DFT results

| Formula | Space group | System | Method | Remark | Result |
|---|---|---|---|---|---|
| monoclinic MoP₂ | C2/m | -3% biaxial strain in the (001) plane | PET-OMat-S (machine-learned potential) | - | lowest Γ-point phonon frequency excluding acoustic modes (imaginary reported as negative) 176.8 cm^-1 |
| tetragonal TiTa₂V₃C₆ | P4mm | - | DFT (PBEsol) | - | lowest Γ-point phonon frequency excluding acoustic modes (imaginary reported as negative) 87.45 cm^-1 |
| orthorhombic SiO₂ | Ibam | at 6 GPa | rVV10 | doubtful: it relaxed to a cell whose proportions differ from the given one's by over 8% | lowest Γ-point phonon frequency excluding acoustic modes (imaginary reported as negative) 247.8 cm^-1 |
| CoPtNiAl3 | P4mm | - | MACE-MPA-0 (machine-learned potential) | - | lowest Γ-point phonon frequency excluding acoustic modes (imaginary reported as negative) 78.81 cm^-1 |
| Ti4MoRu3 | P4/mmm | - | SevenNet-l3i5 (machine-learned potential) | - | lowest Γ-point phonon frequency excluding acoustic modes (imaginary reported as negative) 65.18 cm^-1 |
| tetragonal Sn₄CdSe₅ | I4/m | - | PET-MAD-S 1.6 (machine-learned potential) | - | lowest Γ-point phonon frequency excluding acoustic modes (imaginary reported as negative) -44.04 cm^-1 |
| orthorhombic Al₃InSb₄ | Pmm2 | - | DFT (r2SCAN) | - | lowest Γ-point phonon frequency excluding acoustic modes (imaginary reported as negative) 48.74 cm^-1; mean phonon thermal conductivity κph at a temperature of 300 K 20.40 W/m-K; directionally averaged lattice thermal conductivity at 300 K without isotope scattering 20.69 W/m-K |
| In3GaNSb3 | R3m | - | PET-MAD-S 1.6 (machine-learned potential) | - | lowest Γ-point phonon frequency excluding acoustic modes (imaginary reported as negative) 27.53 cm^-1 |
| orthorhombic CuMoCa₂N₂ | Pmmm | - | PET-OMat-S (machine-learned potential) | - | lowest Γ-point phonon frequency excluding acoustic modes (imaginary reported as negative) -68.36 cm^-1 |
| orthorhombic AgYSSe | Cmm2 | +2.25% uniaxial strain along [010] | DFT (r2SCAN) | - | lowest Γ-point phonon frequency excluding acoustic modes (imaginary reported as negative) 31.55 cm^-1 |
| cubic Tl₂ZnMgF₆ | Fm3̄m | - | DFT (r2SCAN) | - | lowest Γ-point phonon frequency excluding acoustic modes (imaginary reported as negative) 63.03 cm^-1; average high-frequency dielectric constant 3.153; polarization-averaged long-wavelength refractive index 1.776; extraordinary minus ordinary refractive index 0.000 |
| orthorhombic Ta₃Nb | Immm | at 8 GPa | DFT (PBEsol) | - | lowest Γ-point phonon frequency excluding acoustic modes (imaginary reported as negative) 107.3 cm^-1 |
| tetragonal NbCsNa₂O₄ | I4̄2m | - | r2SCAN+D3(BJ) | - | lowest Γ-point phonon frequency excluding acoustic modes (imaginary reported as negative) 91.84 cm^-1; average high-frequency dielectric constant 2.861; polarization-averaged long-wavelength refractive index 1.691; extraordinary minus ordinary refractive index 0.018 |
| rhombohedral Si₅Ge₃Sn₂ | R3m | at 2 GPa | DFT (PBEsol) | - | lowest Γ-point phonon frequency excluding acoustic modes (imaginary reported as negative) 37.24 cm^-1 |
| tetragonal HgCuAgGeTe₄ | I4̄ | - | DFT (PBEsol) | - | lowest Γ-point phonon frequency excluding acoustic modes (imaginary reported as negative) 28.40 cm^-1 |
| monoclinic PdSe₂ | P2₁/c | +2% biaxial strain in the (001) plane | optB88-vdW | - | lowest Γ-point phonon frequency excluding acoustic modes (imaginary reported as negative) 55.67 cm^-1 |